Calculations on a Zr substitutional on Al in Al2SbAs in P-4m2 (ordered alloy) with HSE06 yield a nearest-neighbor Zr-As distance (charge state +1) of 2.60 Å, an off-center distance of the Zr dopant, charge state +1 of 0.16 Å, a nearest-neighbor Zr-As distance (charge state 0) of 2.63 Å and an off-center distance of the Zr dopant, charge state 0 of 0.34 Å.